We ran r²SCAN on the Mg_Si defect in 4H-CSi (4H structure, net charge +1, C3v-symmetric geometry) and found that its mean distance from Mg to 4 C neighbours (for the defect's Mg) is 2.117 Å and its net spin moment is 3 μB.